| Formula | Symmetry | Functional | Density of electronic states g(E) within roughly 0.2 eV on either side of the Fermi level [states/eV per atom] | Spin polarization near the Fermi level [%] | Largest local magnetic moment (spin contribution) [μB] | expt. |
|---|---|---|---|---|---|---|
| Fe<sub>2</sub>O<sub>3</sub> | #167 | revTPSS | 0.542 | -99.98 | 0.938 | Fe2O3 (α, corundum, R-3c): ordered moment 5 μB (for Fe, approximate, neutron diffraction) |